Computed values

Calculations on Ir-193 Mossbauer data on Gd₂Ge₅Ir₃ in Ibam, No. 72 with r²SCAN yield an average Mössbauer isomer shift (IS) referenced to iridium metal of -0.03 mm/s.
Calculations on the 193Ir Mössbauer spectrum of Ca2Ir2ZnSn3 in Cm with r²SCAN yield an average Mössbauer isomer shift (IS) referenced to iridium metal of 0.14 mm/s.
With r²SCAN, we obtain for Ir-193 Mossbauer data on IrO₆Sc₃ in R3̄, No. 148 an average Mössbauer isomer shift (IS) referenced to iridium metal of -2.06 mm/s.
Calculations on Ir-193 Mossbauer data on Ir₃Rh₃Ti₂ in Pm, No. 6 with r²SCAN yield an average Mössbauer isomer shift (IS) referenced to iridium metal of 0.98 mm/s.
Calculations on Ir-193 Mossbauer data on Al₉Ir₃Sr₂ in Cmcm, No. 63 with r²SCAN yield an average Mössbauer isomer shift (IS) referenced to iridium metal of 0.42 mm/s.
With r²SCAN, we obtain for the 193Ir Mössbauer spectrum of SrMgIr2Si in P4/nmm an average Mössbauer isomer shift (IS) referenced to iridium metal of 0.88 mm/s.
With r²SCAN, we obtain for Ir-193 Mossbauer data on BaIrSi₂ in C222₁, No. 20 an average Mössbauer isomer shift (IS) referenced to iridium metal of 0.14 mm/s.
Calculations on Ir-193 Mossbauer data on AsCaIr₂Si in P4/nmm, No. 129 with r²SCAN yield an average Mössbauer isomer shift (IS) referenced to iridium metal of 0.33 mm/s.